Calculated properties

hydroxylated monoclinic HfO$_{2}$($\bar{1}$11) slab carrying 2.3 bridging and 2.3 terminal OH groups per square nanometer, band of the torsion of OH bonded to Hf (mixed with the motion of the slab's own bonds; one mode per cell) at the reacting site before the step O-H* + Si2Cl6 → O-Si(SiCl3)Cl2* + HCl (SiCl3 = trichlorosilyl), 1.3 nm² supercell by DFT (PBEsol) (remark: such values missed their lab check in r2SCAN+rVV10; less sure, as it couples to atoms that were held) -> harmonic wavenumber 553 cm-1
2H-tungsten diselenide (space group P6$_{3}$/mmc), complex of a selenium vacancy and a nitrogen-for-selenium substitution, 2H polytype, at the measured lattice, charge 0, C1 but nearly C3v symmetry, local vibrational mode: the 3rd highest of 3 by DFT (PBEsol) -> harmonic wavenumber 456 cm-1
2H-aluminum nitride, complex of a carbon-for-nitrogen substitution and a carbon-for-nitrogen substitution, charge +3, Cs symmetry, local vibrational mode: the only one, mainly a stretch of C-C by RPBE at r²SCAN's lattice -> harmonic wavenumber 1388 cm-1
2H-molybdenum disulphide, complex of a carbon-for-sulfur substitution and a carbon-for-sulfur substitution, 2H polytype, at the measured lattice, charge -2, D3h symmetry, local vibrational mode: the 2nd highest of 4, shared by the defect's C and C, 2-fold degenerate by hybrid DFT (HSE06) -> harmonic wavenumber 710 cm-1
Ge(100)-2×1 saturated with one OH and one H per dimer (OH groups aligned on one side of the row), band of the C-C stretch of CH3 bonded to C (mixed with the N-C stretch of CH3 bonded to N; the highest in wavenumber of 3 such; one mode per cell) at the reacting site after the step O-H* + Hf(NEtMe)4 → O-Hf(NEtMe)3* + HNEtMe, 1.3 nm² supercell by DFT (PBEsol) (remark: the product may have lower forms) -> harmonic wavenumber 1030 cm-1
Si2N2O (space group Cmc21), Al on Si's site next to Al on Si's site, charge 0, C1 symmetry, local vibrational mode: the highest of 2, mainly a stretch of N-Al, in a phonon gap by PBEsol at r²SCAN's lattice (remark: its lab check passed, but had no case like this) -> harmonic wavenumber 829 cm-1
bare beta-Si$_{3}$N$_{4}$ (0001), band of the antisymmetric Si-N stretch of N bonded to three Si (mixed with the skeletal bend at Si bonded to three C and N; the higher in wavenumber of 2 such; one mode per cell) at the reacting site after the step SiMe3(NMe2) → SiMe3* + NMe2*, 1.5 nm² supercell by r²SCAN+rVV10 (remark: such values missed their lab check in r2SCAN+rVV10; the product may have lower forms) -> harmonic wavenumber 928 cm-1, harmonic wavenumber with D in place of H 927 cm-1
HfZrO4 (space group Pc), C on O's site next to C on O's site, polar orthorhombic phase, Hf and Zr in alternate (001) planes, charge +4, at a 4-fold site of O, C1 symmetry, local vibrational mode: the highest of 4, shared by the defect's C and C by DFT (r2SCAN) (remark: its lab check passed, but had no case like this; the structure may be metastable in r2SCAN) -> harmonic wavenumber 1498 cm-1, harmonic wavenumber (¹³C in place of ¹²C at both of the defect's C) 1440 cm-1
InGaZnO$_{4}$ (amorphous, surface OH: 6.9 nm⁻²), band of the O-H stretch of OH bonded to Ga and In (one mode per cell) at the reacting site before the step O-H* + WF6 → O-WF5* + HF, 1.2 nm² supercell by DFT (PBEsol) (remark: such values missed their lab check in r2SCAN+rVV10; one small patch, and a learned potential made the glass) -> harmonic wavenumber 3670 cm-1
hydroxylated (101) face of α-cristobalite SiO$_{2}$ with 4.9 OH nm⁻² present as single silanols, band of the symmetric B-O stretch of OH bonded to B (mixed with the Si-O stretch of O bonded to B and Si; motion of the slab's own bonds; one mode per cell) at the reacting site before the step B-O-H* + HfCl4 → B-O-HfCl3* + HCl (earlier: BCl3 binds at O-H and loses Cl as HCl, then H2O replaces the grafted group's Cl with OH, releasing HCl (twice)), 1.6 nm² supercell by r²SCAN+rVV10 (remark: such values missed their lab check in r2SCAN+rVV10; less sure, as it couples to atoms that were held) -> harmonic wavenumber 754 cm-1, harmonic wavenumber with D in place of H 708 cm-1
Si(001)-(2×1) surface terminated with hydrogen except at the reaction site, band of the antisymmetric deformation of GeH3 bonded to Ge (2 modes per cell) at the reacting site after the step Ge2H6(g) → Ge2H5* + H* (at the two atoms of one dimer (bare Ge and bare Ge)), 2.4 nm² supercell by rev-vdW-DF2 (remark: the product may have lower forms) -> harmonic wavenumber (intensity-weighted mean) 847 cm-1
otherwise H-covered Si0.5Ge0.5(001)-2×1, band of the rock of GeH3 bonded to Si (mixed with the motion of the slab's own bonds; 4 modes per cell) at the reacting site after the step Ge2H6(g) → GeH3* + GeH3* (at the two atoms of one dimer (bare Si and bare Si)), 2.5 nm² cell by DFT (PBEsol) (remark: the product may have lower forms) -> harmonic wavenumber (intensity-weighted mean) 450 cm-1